Calculated properties

Within MACE-MPA-0 (machine-learned potential), LaPd7As2 (space group I4/mmm) is found to have a lowest optical-branch frequency at the BZ center (negative for an imaginary mode) of 49.69 cm⁻¹.
Within WC, MgNiSi (space group P4/nmm) is found to have a lowest optical-branch frequency at the BZ center (negative for an imaginary mode) of 176.0 cm⁻¹.
Within DFT (PBEsol), Hf2Co4Ga3 (space group C2/m) is found to have a lowest optical-branch frequency at the BZ center (negative for an imaginary mode) of 71.53 cm⁻¹.
MgRu2Ge2 (space group I4/mmm) was studied in PET-OMAD-S (machine-learned potential), where its lowest optical-branch frequency at the BZ center (negative for an imaginary mode) equals 120.0 cm⁻¹.
Within MACE-MPA-0 (machine-learned potential), Pt4CuSn (space group C2/m) is found to have a lowest optical-branch frequency at the BZ center (negative for an imaginary mode) of 65.41 cm⁻¹.
Ir3Co4Pt (space group P4mm) was studied in PET-OMat-S (machine-learned potential), where its lowest optical-branch frequency at the BZ center (negative for an imaginary mode) equals 59.44 cm⁻¹.
IrBiS (space group Pca21) was studied in DFT (PBEsol), where its lowest optical-branch frequency at the BZ center (negative for an imaginary mode) equals 83.80 cm⁻¹.
Within DFT (PBEsol), W2RuIr4Cu (space group P3m1) is found to have a lowest optical-branch frequency at the BZ center (negative for an imaginary mode) of 45.74 cm⁻¹.
Within DFT (PBEsol), Pd2Au2Ag3 (space group C2/m) is found to have a lowest optical-branch frequency at the BZ center (negative for an imaginary mode) of 78.89 cm⁻¹.
Within PET-OMAD-S (machine-learned potential), SrY3In2 (space group Pmc21) is found to have a lowest optical-branch frequency at the BZ center (negative for an imaginary mode) of 33.94 cm⁻¹.
TiPt2Zn2 (space group C2/m) was studied in DFT (PBEsol), where its lowest optical-branch frequency at the BZ center (negative for an imaginary mode) equals 106.0 cm⁻¹.
Within PET-OMat-S (machine-learned potential), SrZnIn2Sn (space group I4mm) is found to have a lowest optical-branch frequency at the BZ center (negative for an imaginary mode) of 22.11 cm⁻¹.
CoPt3 (space group I4/mmm) was studied in MACE-MPA-0 (machine-learned potential), where its lowest optical-branch frequency at the BZ center (negative for an imaginary mode) equals 98.41 cm⁻¹.
V5Cr4 (space group I4/mmm) was studied in DFT (PBEsol), where its lowest optical-branch frequency at the BZ center (negative for an imaginary mode) equals 171.9 cm⁻¹.
TiMo2SiC4 (space group P3m1) was studied in DFT (PBEsol), where its lowest optical-branch frequency at the BZ center (negative for an imaginary mode) equals 110.9 cm⁻¹.
YSc2N (space group R-3m) was studied in SevenNet-0 (machine-learned potential), where its lowest optical-branch frequency at the BZ center (negative for an imaginary mode) equals 53.45 cm⁻¹.
BaIrGeO6 (space group P312) was studied in DFT (PBEsol) (remark: not the ground state; doubtful), where its lowest optical-branch frequency at the BZ center (negative for an imaginary mode) equals 85.37 cm⁻¹.
Within PET-OMat-S (machine-learned potential), NiAu2Zn3 (space group P4/mmm) is found to have a lowest optical-branch frequency at the BZ center (negative for an imaginary mode) of 45.89 cm⁻¹.
Sc2SbTe (space group R-3m) was studied in PET-MAD-S 1.6 (machine-learned potential), where its lowest optical-branch frequency at the BZ center (negative for an imaginary mode) equals 103.1 cm⁻¹.
BaPt2As2 (space group I4/mmm) was studied in MACE-MPA-0 (machine-learned potential), where its lowest optical-branch frequency at the BZ center (negative for an imaginary mode) equals 44.17 cm⁻¹.
Within MACE-MPA-0 (machine-learned potential), CaIrO4 (space group P21/c) is found to have a lowest optical-branch frequency at the BZ center (negative for an imaginary mode) of -53.01 cm⁻¹.
Within PET-OMat-S (machine-learned potential), In2BiTe (space group Cmcm) is found to have a lowest optical-branch frequency at the BZ center (negative for an imaginary mode) of 18.00 cm⁻¹.
Within DFT (PBEsol), Mg2Sc3Pd4 (space group P-3m1) is found to have a lowest optical-branch frequency at the BZ center (negative for an imaginary mode) of 58.14 cm⁻¹.
Within DFT (PBEsol), SrMgPt2Zn (space group I-4m2) is found to have a lowest optical-branch frequency at the BZ center (negative for an imaginary mode) of 81.87 cm⁻¹.